Simulation summary

Q: What does SevenNet-0+D3(BJ) (machine-learned potential) give for InAl$_3$Ga$_3$P$_4$Sb$_3$ in No. 8 ((001) biaxial strain, ε = +1.5%)?
A: The lowest zone-centre optic mode frequency (negative when imaginary) is 38.05 cm^-1.

Task: estimate the DFT (r2SCAN) result for AuScS$_2$ in No. 166.
Answer: lowest zone-centre optic mode frequency (negative when imaginary) 76.62 cm^-1 and in-plane (⊥ c) lattice thermal conductivity at room temperature 6.978 W/(m·K)

Q: What does DFT (PBEsol) give for CsAcF$_4$ in No. 123 (+3% uniaxial deformation along [001])?
A: The lowest zone-centre optic mode frequency (negative when imaginary) is 57.00 cm^-1, the one-third of the trace of the high-frequency dielectric tensor is 2.379, the long-wavelength refractive index n$_∞$ averaged over polarisation directions is 1.542 and the optical anisotropy Δn (n$_e$ − n$_o$) is -0.005.

Task: estimate the DFT (PBEsol) result for Ta$_4$NbVC$_3$ in No. 156.
Answer: lowest zone-centre optic mode frequency (negative when imaginary) 58.53 cm^-1, phonon resistivity ρ$_{ph}$ perpendicular to c at room temperature 25.58 μΩ-cm, e-ph resistivity at room temperature (I ∥ c) 27.16 μΩ-cm, electron-phonon coupling constant λ 0.214 and electron mean free path at room temperature 13.39 nm